Relaxed structures from a DFT study of a neutral Mg atom on Ga's site in clean GaAs(111)A-2×2

They can include metastable forms and reference structures, such as a clean host or a free molecule. Learned potentials proposed many of the starting structures, and made any amorphous part.

A slab (As60Ga56H9Mg), relaxed in r2SCAN+rVV10 with the first 33 atoms held:
126
Lattice="13.834 0 0 6.917 11.9806 0 0 0 27.5" pbc="T T F"
H 11.528 0 6
H 1.153 1.997 6
H 8.07 1.997 6
H 4.611 3.994 6
H 8.07 5.99 6
H 14.987 5.99 6
H 11.528 7.987 6
H 8.07 9.984 6
H 14.987 9.984 6
As 4.611 0 7.53
As 11.528 0 7.53
As 1.153 1.997 7.53
As 8.07 1.997 7.53
As 4.611 3.994 7.53
As 11.528 3.994 7.53
As 8.07 5.99 7.53
As 14.987 5.99 7.53
As 4.611 7.987 7.53
As 11.528 7.987 7.53
As 8.07 9.984 7.53
As 14.987 9.984 7.53
Ga 0 0 8.345
Ga 6.917 0 8.345
Ga 3.458 1.997 8.345
Ga 10.375 1.997 8.345
Ga 6.917 3.994 8.345
Ga 13.834 3.994 8.345
Ga 3.459 5.99 8.345
Ga 10.376 5.99 8.345
Ga 6.917 7.987 8.345
Ga 13.834 7.987 8.345
Ga 10.376 9.984 8.345
Ga 17.293 9.984 8.345
As -0.001 0.001 10.773
As 6.968 0.002 10.79
As 3.436 2.04 10.793
As 10.349 1.955 10.792
As 6.917 3.994 10.776
As 13.886 3.994 10.789
As 3.436 5.948 10.793
As 10.35 6.032 10.792
As 6.968 7.985 10.791
As 13.833 7.987 10.773
As 10.349 9.938 10.792
As 17.267 10.029 10.791
Ga 2.328 -0.001 11.569
Ga 5.756 1.978 11.578
Ga 12.669 2.018 11.568
Ga 9.243 3.993 11.578
Ga 5.755 6.009 11.578
Ga 12.67 5.968 11.569
Ga 16.162 7.988 11.57
Ga 5.754 9.963 11.566
Ga 12.671 10.005 11.566
Ga 9.222 0.003 11.702
Ga 2.308 3.993 11.699
Ga 9.222 7.984 11.703
As 5.769 1.996 14.037
As 12.678 2.002 14.023
As 9.224 3.993 14.037
As 5.768 5.989 14.036
As 12.679 5.984 14.023
As 16.14 7.99 14.025
As 5.766 9.977 14.019
As 12.683 9.989 14.02
As 9.223 11.979 14.024
As 9.223 0.007 14.117
As 2.306 3.994 14.112
As 9.223 7.98 14.118
Ga 18.464 11.977 14.85
Ga 4.61 -0.001 14.865
Ga 8.067 2.012 14.891
Ga 14.977 1.985 14.855
Ga 4.623 3.992 14.869
Ga 11.527 3.993 14.882
Ga 8.067 5.974 14.89
Ga 14.978 6.003 14.857
Ga 4.611 7.986 14.865
Ga 11.548 7.989 14.85
Ga 8.064 9.991 14.859
Ga 14.982 9.978 14.862
As 11.533 0.005 17.284
As 8.082 2.008 17.338
As 14.979 1.997 17.294
As 4.613 3.992 17.309
As 11.52 3.991 17.336
As 8.084 5.979 17.336
As 14.981 5.994 17.296
As 4.611 7.985 17.317
As 11.533 7.98 17.284
As 8.067 9.975 17.3
As 14.987 9.997 17.304
As 11.525 11.977 17.318
Ga 13.834 7.998 18.099
Ga 6.916 11.975 18.101
Ga 6.923 0.013 18.175
Ga 3.439 2.006 18.16
Ga 10.388 1.974 18.227
Ga 6.908 3.994 18.167
Ga 13.84 3.997 18.165
Ga 10.388 6.012 18.225
Ga 17.277 5.98 18.163
Ga 6.926 7.976 18.171
Ga 10.371 9.959 18.152
Ga 17.293 10.005 18.154
As 3.249 2.201 20.645
As 6.829 3.989 20.647
As 14.14 3.992 20.641
As 17.102 5.754 20.646
As 13.872 8.016 20.599
As 10.23 9.67 20.636
As 17.169 10.257 20.642
As 6.941 11.958 20.599
As 7.148 0.022 20.661
As 10.323 1.606 20.658
Ga 5.61 1.883 20.714
Ga 12.609 2.145 20.703
Ga 12.632 5.88 20.706
Ga 5.617 6.118 20.71
As 10.324 6.332 20.662
As 7.17 7.951 20.657
Ga 16.321 8.016 20.693
Ga 5.689 9.838 20.703
Ga 12.576 10.133 20.702
Ga 9.389 11.927 20.69
Mg 9.397 3.972 20.87

A slab (As60Ga56H9Mg), relaxed in r2SCAN+rVV10 with the first 33 atoms held:
126
Lattice="13.834 0 0 6.917 11.9806 0 0 0 27.5" pbc="T T F"
H 11.528 0 6
H 1.153 1.997 6
H 8.07 1.997 6
H 4.611 3.994 6
H 8.07 5.99 6
H 14.987 5.99 6
H 11.528 7.987 6
H 8.07 9.984 6
H 14.987 9.984 6
As 4.611 0 7.53
As 11.528 0 7.53
As 1.153 1.997 7.53
As 8.07 1.997 7.53
As 4.611 3.994 7.53
As 11.528 3.994 7.53
As 8.07 5.99 7.53
As 14.987 5.99 7.53
As 4.611 7.987 7.53
As 11.528 7.987 7.53
As 8.07 9.984 7.53
As 14.987 9.984 7.53
Ga 0 0 8.345
Ga 6.917 0 8.345
Ga 3.458 1.997 8.345
Ga 10.375 1.997 8.345
Ga 6.917 3.994 8.345
Ga 13.834 3.994 8.345
Ga 3.459 5.99 8.345
Ga 10.376 5.99 8.345
Ga 6.917 7.987 8.345
Ga 13.834 7.987 8.345
Ga 10.376 9.984 8.345
Ga 17.293 9.984 8.345
As 6.971 0.001 10.791
As 13.83 0.001 10.773
As 3.431 2.037 10.788
As 10.352 1.954 10.793
As 6.92 3.99 10.773
As 13.882 3.991 10.791
As 3.434 5.946 10.791
As 10.353 6.028 10.79
As 6.969 7.983 10.789
As 13.835 7.987 10.772
As 10.351 9.94 10.791
As 17.269 10.028 10.79
Ga 5.75 1.976 11.567
Ga 12.668 2.016 11.586
Ga 9.247 3.991 11.586
Ga 5.755 6.004 11.571
Ga 12.673 5.972 11.573
Ga 16.163 7.988 11.57
Ga 5.756 9.961 11.567
Ga 12.672 10.004 11.57
Ga 9.24 11.979 11.57
Ga 9.226 0.002 11.71
Ga 2.304 3.992 11.699
Ga 9.225 7.983 11.698
As 5.761 1.991 14.016
As 12.673 1.996 14.041
As 9.233 3.982 14.04
As 5.77 5.982 14.025
As 12.682 5.984 14.023
As 16.145 7.989 14.023
As 5.767 9.975 14.016
As 12.685 9.985 14.024
As 9.218 11.979 14.023
As 9.23 0.008 14.123
As 2.304 3.99 14.112
As 9.227 7.98 14.111
Ga 4.606 -0.001 14.857
Ga 8.047 2.01 14.893
Ga 14.973 1.984 14.871
Ga 4.623 3.988 14.862
Ga 11.535 4.001 14.914
Ga 8.071 5.969 14.87
Ga 14.982 6.006 14.859
Ga 4.618 7.981 14.859
Ga 11.548 7.986 14.859
Ga 8.063 9.989 14.86
Ga 14.988 9.98 14.864
Ga 18.469 11.965 14.893
As 8.036 1.999 17.31
As 14.976 1.999 17.312
As 4.599 3.993 17.303
As 11.534 3.984 17.344
As 8.086 5.977 17.311
As 14.999 6.002 17.298
As 4.625 7.954 17.309
As 11.536 7.993 17.298
As 8.083 9.968 17.3
As 14.999 9.997 17.304
As 18.473 11.943 17.311
As 11.501 11.964 17.307
Ga 6.897 0.025 18.134
Ga 6.902 3.983 18.104
Ga 13.842 8.002 18.095
Ga 17.319 9.977 18.143
Ga 6.918 11.963 18.105
Ga 3.443 2.006 18.158
Ga 13.828 4.024 18.154
Ga 10.403 5.992 18.159
Ga 17.283 5.977 18.162
Ga 6.937 7.979 18.159
Ga 10.366 9.965 18.161
Mg 10.342 1.936 18.424
As 7.221 0.003 20.625
As 13.84 0.02 20.61
As 3.336 2.225 20.645
As 6.946 4 20.609
As 14.145 4.001 20.637
As 3.331 5.735 20.647
As 10.259 6.234 20.643
As 7.22 7.981 20.643
As 13.85 7.999 20.593
As 10.25 9.727 20.646
As 17.177 10.217 20.637
Ga 5.705 1.863 20.71
Ga 12.62 5.85 20.715
Ga 5.688 6.144 20.705
Ga 16.326 7.984 20.699
Ga 5.709 9.849 20.712
Ga 12.603 10.159 20.693
Ga 9.391 11.971 20.707
Ga 12.577 2.197 20.841
Ga 9.439 3.982 20.84
As 10.264 1.767 21.079

A slab (As60Ga56H9Mg, net moment 0.1 μB), relaxed in r2SCAN+rVV10 with the first 33 atoms held:
126
Lattice="13.834 0 0 6.917 11.9806 0 0 0 27.5" pbc="T T F"
H 11.528 0 6
H 1.153 1.997 6
H 8.07 1.997 6
H 4.611 3.994 6
H 8.07 5.99 6
H 14.987 5.99 6
H 11.528 7.987 6
H 8.07 9.984 6
H 14.987 9.984 6
As 4.611 0 7.53
As 11.528 0 7.53
As 1.153 1.997 7.53
As 8.07 1.997 7.53
As 4.611 3.994 7.53
As 11.528 3.994 7.53
As 8.07 5.99 7.53
As 14.987 5.99 7.53
As 4.611 7.987 7.53
As 11.528 7.987 7.53
As 8.07 9.984 7.53
As 14.987 9.984 7.53
Ga 0 0 8.345
Ga 6.917 0 8.345
Ga 3.458 1.997 8.345
Ga 10.375 1.997 8.345
Ga 6.917 3.994 8.345
Ga 13.834 3.994 8.345
Ga 3.459 5.99 8.345
Ga 10.376 5.99 8.345
Ga 6.917 7.987 8.345
Ga 13.834 7.987 8.345
Ga 10.376 9.984 8.345
Ga 17.293 9.984 8.345
As 0 0 10.773
As 6.966 0.004 10.791
As 3.439 2.039 10.79
As 10.348 1.956 10.791
As 6.917 3.993 10.775
As 13.881 3.993 10.788
As 3.438 5.945 10.791
As 10.349 6.029 10.79
As 6.966 7.982 10.791
As 13.834 7.987 10.773
As 10.353 9.942 10.788
As 17.271 10.021 10.787
Ga 2.329 0.001 11.571
Ga 5.756 1.981 11.588
Ga 12.667 2.015 11.571
Ga 9.241 3.993 11.588
Ga 5.756 6.005 11.588
Ga 12.668 5.971 11.571
Ga 16.163 7.983 11.571
Ga 5.756 9.962 11.571
Ga 12.673 10.005 11.57
Ga 2.303 3.992 11.693
Ga 9.225 7.988 11.693
Ga 16.142 11.976 11.692
As 2.313 0.001 14.025
As 5.771 2.003 14.043
As 12.677 1.995 14.025
As 9.214 3.991 14.043
As 5.771 5.978 14.044
As 12.677 5.985 14.025
As 16.147 7.98 14.025
As 5.767 9.974 14.024
As 12.685 9.987 14.024
As 2.305 3.99 14.102
As 9.226 7.986 14.102
As 16.143 11.975 14.101
Ga 4.618 0.006 14.87
Ga 8.072 1.993 14.902
Ga 14.978 1.986 14.857
Ga 4.609 3.991 14.905
Ga 11.52 3.991 14.87
Ga 8.073 5.991 14.904
Ga 14.978 5.997 14.856
Ga 4.618 7.976 14.871
Ga 11.543 7.99 14.856
Ga 8.069 9.995 14.856
Ga 14.987 9.969 14.857
Ga 18.459 11.973 14.857
As 4.623 0.007 17.321
As 8.09 1.961 17.321
As 14.968 1.988 17.296
As 4.58 3.988 17.324
As 11.516 3.986 17.321
As 8.09 6.014 17.324
As 14.97 5.991 17.296
As 4.624 7.965 17.322
As 11.545 7.999 17.296
As 8.078 9.999 17.295
As 14.998 9.962 17.297
As 18.458 11.959 17.297
Ga -0.002 -0.001 18.102
Ga 13.835 7.988 18.102
Ga 10.376 9.985 18.149
Ga 3.429 2.022 18.151
Ga 10.366 1.958 18.156
Ga 13.832 3.994 18.15
Ga 10.368 6.028 18.152
Ga 17.264 5.962 18.156
Ga 6.956 7.998 18.155
Ga 17.295 9.978 18.155
Ga 13.872 11.969 18.155
Mg 6.918 3.991 18.336
As 14.136 3.978 20.635
As 3.324 5.726 20.648
As 10.249 6.208 20.649
As 7.213 7.971 20.649
As 13.838 7.98 20.601
As 10.237 9.714 20.635
As 17.164 10.208 20.641
As 6.921 11.974 20.6
As 10.242 1.732 20.651
As 3.334 2.215 20.65
Ga 12.588 2.157 20.698
Ga 12.607 5.832 20.701
Ga 16.315 7.967 20.703
Ga 5.695 9.823 20.702
Ga 12.589 10.144 20.697
Ga 9.398 11.965 20.7
As 14.131 11.963 20.651
Ga 5.711 1.866 20.776
Ga 9.363 3.975 20.777
Ga 5.69 6.119 20.765
As 6.921 3.986 21.011

A slab (As60Ga56H9Mg, net moment 0.2 μB), relaxed in r2SCAN+rVV10 with the first 33 atoms held:
126
Lattice="13.834 0 0 6.917 11.9806 0 0 0 27.5" pbc="T T F"
H 11.528 0 6
H 1.153 1.997 6
H 8.07 1.997 6
H 4.611 3.994 6
H 8.07 5.99 6
H 14.987 5.99 6
H 11.528 7.987 6
H 8.07 9.984 6
H 14.987 9.984 6
As 4.611 0 7.53
As 11.528 0 7.53
As 1.153 1.997 7.53
As 8.07 1.997 7.53
As 4.611 3.994 7.53
As 11.528 3.994 7.53
As 8.07 5.99 7.53
As 14.987 5.99 7.53
As 4.611 7.987 7.53
As 11.528 7.987 7.53
As 8.07 9.984 7.53
As 14.987 9.984 7.53
Ga 0 0 8.345
Ga 6.917 0 8.345
Ga 3.458 1.997 8.345
Ga 10.375 1.997 8.345
Ga 6.917 3.994 8.345
Ga 13.834 3.994 8.345
Ga 3.459 5.99 8.345
Ga 10.376 5.99 8.345
Ga 6.917 7.987 8.345
Ga 13.834 7.987 8.345
Ga 10.376 9.984 8.345
Ga 17.293 9.984 8.345
As 6.968 0.006 10.792
As 3.417 2.035 10.775
As 10.345 1.956 10.792
As 6.923 3.983 10.775
As 13.878 3.993 10.791
As 3.44 5.945 10.792
As 10.363 6.045 10.775
As 6.966 7.981 10.792
As 13.838 7.99 10.774
As 10.354 9.945 10.791
As 17.277 10.011 10.776
As 20.746 11.979 10.774
Ga 5.723 1.977 11.579
Ga 12.662 2.014 11.579
Ga 9.26 4.019 11.579
Ga 5.761 5.995 11.581
Ga 12.675 5.976 11.577
Ga 16.164 7.982 11.575
Ga 5.756 9.961 11.575
Ga 12.676 10.009 11.579
Ga 9.238 11.978 11.577
Ga 2.303 3.991 11.696
Ga 9.226 7.988 11.696
Ga 16.151 11.962 11.702
As 5.692 1.986 13.999
As 12.671 1.991 14.035
As 9.267 4.05 13.999
As 5.776 5.97 14.037
As 12.701 5.999 14.032
As 16.154 7.959 14.031
As 5.781 9.958 14.031
As 12.691 9.99 14.035
As 9.205 11.968 14.032
As 16.124 3.991 14.114
As 9.232 7.999 14.114
As 16.181 11.91 14.091
Ga 4.594 0.011 14.853
Mg 8.062 2.01 14.881
Ga 14.972 1.981 14.86
Ga 4.608 3.969 14.853
Ga 11.527 4.015 14.854
Ga 8.093 5.981 14.854
Ga 14.985 5.996 14.863
Ga 4.622 7.969 14.863
Ga 11.55 7.992 14.86
Ga 8.065 9.988 14.863
Ga 15.007 9.957 14.854
Ga 18.459 11.95 14.854
As 1.16 1.988 17.305
As 4.629 3.98 17.31
As 11.527 3.969 17.321
As 8.073 5.968 17.31
As 14.993 5.982 17.306
As 4.62 7.972 17.318
As 11.532 7.976 17.306
As 8.074 9.974 17.306
As 14.989 9.985 17.31
As 11.55 11.969 17.321
As 18.444 11.979 17.31
As 8.079 1.98 17.412
Ga 13.84 7.986 18.109
Ga 6.915 11.974 18.108
Ga 6.943 0.002 18.233
Ga 3.465 1.995 18.167
Ga 10.361 1.976 18.233
Ga 6.931 3.97 18.169
Ga 13.842 3.987 18.164
Ga 3.461 5.967 18.169
Ga 10.375 5.984 18.168
Ga 6.937 7.973 18.169
Ga 10.377 9.974 18.163
Ga 17.291 9.986 18.166
As 13.835 7.979 20.611
As 6.924 11.976 20.609
As 10.264 1.736 20.73
Ga 5.694 1.836 20.749
As 3.329 2.218 20.66
Ga 12.608 2.159 20.747
As 6.915 3.998 20.679
As 14.144 3.987 20.651
As 3.32 5.728 20.658
Ga 12.61 5.827 20.715
Ga 5.673 6.149 20.739
As 10.249 6.214 20.661
As 7.214 7.976 20.659
Ga 16.312 7.972 20.715
As 10.226 9.711 20.65
Ga 5.692 9.828 20.713
Ga 12.578 10.128 20.745
As 17.163 10.209 20.658
As 14.116 11.947 20.73
Ga 9.4 11.96 20.712
Ga 9.396 3.975 20.751

A slab (As60Ga56H9Mg, net moment 0.3 μB), relaxed in r2SCAN+rVV10 with the first 33 atoms held:
126
Lattice="13.834 0 0 6.917 11.9806 0 0 0 27.5" pbc="T T F"
H 11.528 0 6
H 1.153 1.997 6
H 8.07 1.997 6
H 4.611 3.994 6
H 8.07 5.99 6
H 14.987 5.99 6
H 11.528 7.987 6
H 8.07 9.984 6
H 14.987 9.984 6
As 4.611 0 7.53
As 11.528 0 7.53
As 1.153 1.997 7.53
As 8.07 1.997 7.53
As 4.611 3.994 7.53
As 11.528 3.994 7.53
As 8.07 5.99 7.53
As 14.987 5.99 7.53
As 4.611 7.987 7.53
As 11.528 7.987 7.53
As 8.07 9.984 7.53
As 14.987 9.984 7.53
Ga 0 0 8.345
Ga 6.917 0 8.345
Ga 3.458 1.997 8.345
Ga 10.375 1.997 8.345
Ga 6.917 3.994 8.345
Ga 13.834 3.994 8.345
Ga 3.459 5.99 8.345
Ga 10.376 5.99 8.345
Ga 6.917 7.987 8.345
Ga 13.834 7.987 8.345
Ga 10.376 9.984 8.345
Ga 17.293 9.984 8.345
As 6.968 0.004 10.792
As 3.43 2.034 10.791
As 10.358 1.964 10.791
As 6.902 3.993 10.76
As 13.871 3.993 10.791
As 17.264 5.948 10.792
As 10.359 6.018 10.791
As 6.968 7.981 10.792
As 13.842 7.999 10.76
As 10.355 9.936 10.792
As 17.274 10.027 10.791
As 6.925 11.967 10.76
Ga 5.749 1.979 11.576
Ga 12.685 1.989 11.583
Ga 9.214 3.992 11.583
Ga 5.749 6.007 11.577
Ga 12.687 5.997 11.583
Ga 16.163 7.992 11.577
Ga 5.759 9.961 11.576
Ga 12.675 10.005 11.577
Ga 9.245 11.974 11.576
Ga 9.229 0.008 11.697
Ga 16.129 3.992 11.697
Ga 9.23 7.975 11.697
As 12.718 1.933 14.003
As 5.744 1.986 14.033
As 9.16 3.989 14.003
As 5.747 5.991 14.034
As 12.717 6.042 14.003
As 16.16 7.999 14.033
As 5.773 9.958 14.033
As 12.689 9.999 14.034
As 9.24 11.96 14.033
As 9.233 0.009 14.115
As 16.126 3.99 14.115
As 9.233 7.969 14.115
Ga 8.045 2.024 14.85
Ga 1.143 1.959 14.852
Ga 4.61 3.991 14.859
Mg 11.531 3.99 14.904
Ga 8.049 5.959 14.853
Ga 14.976 6.025 14.85
Ga 4.614 7.984 14.865
Ga 11.566 7.99 14.852
Ga 8.072 9.979 14.859
Ga 14.99 9.983 14.86
Ga 11.529 11.977 14.865
Ga 18.483 11.97 14.853
As 11.525 0.008 17.311
As 8.089 1.993 17.308
As 14.981 2.004 17.31
As 4.614 3.987 17.305
As 8.091 5.982 17.31
As 14.98 5.972 17.308
As 4.617 7.979 17.318
As 11.525 7.965 17.311
As 8.072 9.978 17.305
As 14.991 9.979 17.306
As 11.533 11.972 17.318
As 11.535 3.982 17.444
Ga 13.832 0.003 18.11
Ga 6.925 3.991 18.108
Ga 13.833 7.979 18.109
Ga 6.934 0.005 18.163
Ga 3.448 2.001 18.163
Ga 10.377 1.995 18.244
Ga 13.835 3.992 18.244
Ga 10.381 5.981 18.244
Ga 17.28 5.979 18.164
Ga 6.934 7.977 18.165
Ga 10.375 9.963 18.163
Ga 17.294 9.994 18.166
As 0.001 -0.001 20.613
As 6.922 3.989 20.612
As 13.835 7.981 20.614
As 10.23 1.722 20.739
Ga 5.691 1.842 20.708
As 3.328 2.221 20.656
As 14.144 3.983 20.74
As 3.32 5.73 20.653
Ga 5.674 6.144 20.714
As 10.237 6.23 20.739
As 7.213 7.974 20.656
Ga 16.31 7.974 20.714
As 10.239 9.721 20.655
Ga 5.694 9.829 20.713
Ga 12.593 10.138 20.709
As 17.165 10.21 20.657
Ga 9.393 11.964 20.711
As 14.13 11.97 20.654
Ga 12.586 2.162 20.765
Ga 9.403 3.979 20.767
Ga 12.603 5.827 20.768
